Simulation summary

Formula	Case	Theory	Remark	Result
low-density a-InGaZnO4 (ρ = 4.75 g/cm³)	O atom (neighbours Ga at 1.84 Å (which has 4 O), Zn at 1.98 Å (4 O), In at 2.11 Å (5 O); 3.14 Å from the defect) at an O vacancy (charge +2; the missing O was bonded to 2 In and 1 Ga; nearest metals In at 2.2 Å, Ga at 2.3 Å, Zn at 2.8 Å and In at 3.3 Å), convolved with a 1 eV broadening function, energies calibrated on the observed peak of ZnO	r2SCAN with half a core hole	not checked against measurements; a learned potential made the glass; includes a lasting rearrangement of the glass	absolute height of the 1st of 2 peaks in the oxygen K-edge absorption spectrum 1.07 Mb; peak absorption cross section at the oxygen K edge (2nd peak out of 2) 0.96 Mb
gaseous V(O)H3⁺	doublet, rearranged, cation of: trihydridooxovanadium	ωB97X-D3(BJ)	lacks the spin-orbit correction	lowest Hirshfeld spin population on a single H atom 0.00; most positive spin population of an individual hydrogen atom from Hirshfeld analysis 0.01
amorphous SiO2 surface with an OH density of 4.1 nm⁻²	MoCl5 adsorbed on a full inhibitor layer of 2,2,6,6-tetramethyl-3,5-heptanedione (enol) (bound by Hthd + OH* → C11H19O2* + H2O; 1.4 per nm²), less one molecule per cell,, 1.45 nm² of surface per supercell	transition-state theory on rev-vdW-DF2//r2SCAN+rVV10	not checked against measurements; one patch of a glass that a learned potential made; the slab has a lower form; with estimated vibrations	Arrhenius activation energy for molecular desorption (400 °C) 1.03 eV; log10 of the first-order rate constant for molecular desorption in s⁻¹ at 250 °C 7.6; log10 of the first-order rate constant for molecular desorption in s⁻¹ at 400 °C 9.8; log10 of the first-order rate constant for molecular desorption in s⁻¹ at 550 °C 11.2
adsorbed PH3 on rutile SnO2(110) after fluorination to 4.7 terminal plus 4.7 bridging F per nm²	coverage 0.78 per nm², reacted: PH3F (with F from the surface, on F)	RPBE-D3//r2SCAN+rVV10	not checked against measurements; electrons probably enter the slab's conduction band, so it's sensitive to the cell and method; depends on the slab's thickness; other products may be lower	reactive adsorption energy from the gas (negative if exothermic) -1.21 eV
an O vacancy near the interface of Al2O3 on GaN(0001)	3.1 Å into the amorphous Al2O3 from interface 1, the Ga face, (0001), of GaN against Al2O3, at a site bonded to 3 Al	DFT-r2SCAN	one site in one model; shallow levels aren't counted; a lower structure may be missing	equilibrium charge state with E_F = E_VBM of GaN 2 e; stable charge state at the CBM of GaN 0.00 e
one W atom on free-standing intact monolayer h-BN under 6% biaxial tension	-	r2SCAN+rVV10	this method missed its lab check	E_sheet + E_free atom − E_sheet+atom at the most stable site 0.48 eV; E_TS (through-sheet penetration, free atom = 0) 1.46 eV; most favourable site energy per W atom relative to bulk W 7.88 eV; transition-state energy for passing through the sheet, relative to bulk W 9.82 eV
Ca-Ti co-doped wurtzite AlN with 12.5% Ca and 12.5% Ti on the cation sites	relaxed lattice parameters and positions (zero stress), one Al36Ca6Ti6N48 SQS, no configurational averaging	DFT-PBEsol	not checked against measurements	lattice parameter a 3.226 Å; c lattice parameter 5.044 Å
gas-phase dissociative ionization e⁻ + CoCp(CNMe) → Co(CNMe)⁺ + Cp + 2 e⁻	CNMe: methyl isocyanide	r2SCAN-D4//ωB97X-D3(BJ)	not checked against measurements	thermodynamic threshold energy at 0 K 9.88 eV